Computed values

At the r²SCAN level, an O atom (bonded to 1 In and 2 Ga; to 2 Ga and 1 Zn without the defect; 3.45 Å from the defect) at interstitial H (charge -1; as a hydroxyl; nearest metals Ga at 2.2 Å, Zn at 2.4 Å, In at 2.7 Å, Ga at 2.8 Å and Zn at 2.9 Å) in a-InGaZnO4 (low density, 5.53 g/cc) (remark: not checked against measurements; a learned potential made the glass; metals trap two of the electrons, and in HSE06 such forms are almost never as stable as charge +1; includes a lasting rearrangement of the glass; without the cell's charged background, about 0.2 eV higher per unit of positive charge; with the core hole its sign may differ) shows an initial-state contribution to the O 1s binding energy shift from the average over O atoms in the defect-free film of -0.03 eV and an O 1s binding energy shift in the initial-state approximation, relative to the same atom without the defect of -0.27 eV.

At the PBEsol (partly with r2SCAN force constants) + T-matrix and Boltzmann transport level, P on O's site in α-Ga2O3 (R-3c) (charge -1, no free-carrier scattering, 1e20 defects/cm³, 300 K, relaxation-time approximation) (remark: the same calculation in r2SCAN missed its lab check on dopants that give free carriers; the defect's scattering is probably a little low) shows a vibrational frequency below which modes carry 50% of the phonon heat flux of 2.2 THz and a phonon MFP Λ at κ_cum/κ_L = 50% of 59 nm.

According to HISS, O vacancy with added Cl near the amorphous SiO2/amorphous InGaZnO4 interface (model 2) (d_int = 0.4 Å (in a-SiO2, from interface #1)) (remark: one site in one model; includes a wider rearrangement of the stack; not checked against measurements) has a ΔE of the passivation reaction with Cl2 molecules as reference, E_F = midgap of a-InGaZnO4 (ΔE < 0 exothermic) of -2.85 eV and a passivation reaction energy at the midgap Fermi level of amorphous InGaZnO4, HCl consumed and 1/2 H2 formed (negative if exothermic) of -1.83 eV.

According to GGA-PBEsol, a 3-atom Au cluster on α-cristobalite SiO2(101) with 4.9 single silanols per nm² (unreacted with the surface) (remark: the same calculation in r2SCAN+rVV10 missed its lab check; the flat form isn't level) has an energy of the heaped or upright form less the flat-lying form of -0.24 eV.

According to PBEsol+SOC + Landauer transport, the asymmetric 33.6° grain boundary (-2 -13 5)/(-3 -3 2) (Σ33) in CsCl-type OsAl (remark: the same calculation in r2SCAN missed its lab check on pure metals' clean boundaries; a form of nearly equal energy has another resistance) has a Sharvin-corrected specific resistance of 1.26 fΩ m², a mean electron reflectance with the (-2 -13 5) grain as the incident side of 60.6 %, a mean electron reflectance with the (-3 -3 2) grain as the incident side of 61.2 % and a G/A (Landauer) of 0.4842 ×10¹⁵ S/m².

At the PBEsol on r2SCAN geometries level, Si-site B at a (110) planar stacking fault (SF) in molybdenum silicide MoSi2 (I4/mmm) (fault vector 1/4[1-11]) (remark: not checked against measurements) shows a segregation energy at the site closest to the fault plane (negative = bound) of -0.217 eV.

At the transition-state theory on r2SCAN+rVV10 level, aniline adsorbed on 4H-SiC(0001), with one H on each top Si atom (0.98 nm² cell) (remark: not checked against measurements; on the hexagonally stacked one of this polytype's two terraces) shows an Arrhenius activation energy E_a,des for desorption of the intact molecule, T = 250 °C of 0.35 eV, a log10 of the prefactor of molecular desorption in s⁻¹ at 250 °C of 16.4, a log10(k_des/s⁻¹) for molecular desorption at 150 °C of 12.2 and a log10(k_des/s⁻¹) for molecular desorption at 250 °C of 13.0.

According to r2SCAN+rVV10, the removal of one surface atom as Cu(g) on H-covered Cu(111) at a coverage of 18.2 H atoms/nm², starting from the clean surface (lateral cell area of 0.66 nm²) (remark: not checked against measurements; an upper bound) has a ΔE_removal at the most favorable site found, with any ligands drawn from the surface of 5.31 eV.

According to HSE06-D3(BJ)//r2SCAN+rVV10, the reaction H* + H* → H2(g) (recombinative desorption; both atoms leave one Si atom) with both atoms from the first of two neighbouring top atoms that aren't dimerised (SiH-H and SiH-H) on H-covered Ge(001)-2×1, with its top layer of Si (2.56 nm² slab cell) (remark: not checked against measurements) has a reaction energy to the separated products of 1.78 eV, a reaction energy to the adsorbed products, before desorption of 1.69 eV and a desorption energy of the volatile product of 0.09 eV.

At the r2SCAN+rVV10 level, ZB Al0.67Sc0.33N:Zn (Zn on 18.8% of cation sites, compensating V_N on 6.25% of N sites) (zero stress, one Al23Sc16Zn9N45 special quasirandom structure (SQS)) shows an ECN(N) of 3.7 and an average bond length l_av of N of 1.954 Å.

According to r²SCAN, the Σ89 (994)[1-10] symmetric tilt grain boundary in bcc W (remark: this method missed its lab check) has an excess energy of the grain boundary per unit area of 2.999 J m-2 and a V_exc per unit area of 0.32 Å.

At the B2GP-PLYP-D3(BJ)//ωB97X-D3(BJ) level, the gas-phase dissociative ionization e⁻ + SiMe2(tBu) → SiMe2 + tBu⁺ + 2 e⁻ (remark: not checked against measurements) shows a thermodynamic threshold energy at 0 K of 9.02 eV.